Computed values

compound; symmetry; functional; bulk elastic modulus [GPa]
orthorhombic Ag₂MgHfO₄; Pnnm; r2SCAN; 127